First-principles data

At the SCC-DFTB (tight binding) level, the (001) surface of silver (Ag) (thickness t = 4.1 Å) shows a D(E) averaged from about 0.2 eV below to about 0.2 eV above EF of 0.376 states/eV per atom.
At the PBEsol level, the (11-20) surface of VMoN2 (P-6m2) (4.2 Å film) shows a D(E) averaged from about 0.2 eV below to about 0.2 eV above EF of 0.605 states/eV per atom.
At the RPBE level, the (010) surface of Ni2PAs (C2/m) (5.2 Å film) (remark: doubtful: it includes the strain energy of another functional's geometry) shows a surface energy of 1.1 J m⁻².
At the r2SCAN level, As substituting for O (As_O) in a sheet of tin monoxide (SnO) (12.5% As doping) shows a workfunction of 4.7 eV.
At the r2SCAN level, a (010) thin film of calcium diantimonide (CaSb₂) (thickness ≈ 9 Å, Mg substituted for the outermost Ca) shows a workfunction of 4.3 eV.
According to MACE-MPA-0+D3(BJ) (machine-learned potential), half-Heusler BiNiY (110) (thickness t = 13.5 Å) has a surface energy of 1.4 J m⁻².
According to rSCAN, Mn substituting for Ni (Mn_Ni) in cubic Ni₃CoSi₈ (Pm3̄m, no. 221) (1 in every 6 substituted) has a D(E) averaged from about 0.4 eV below to about 0.4 eV above EF of 0.227 states/eV per atom.
According to r2SCAN, the (100) surface of LiTiO2 (I41/amd) (10.2 Å film) has a workfunction of 1.9 eV.